Calculated properties

[SevenNet-0 (machine-learned potential)] orthorhombic MgTiAg4 in Cmmm, No. 65: lowest optical phonon at the zone centre (negative if imaginary) = -33.61 cm⁻¹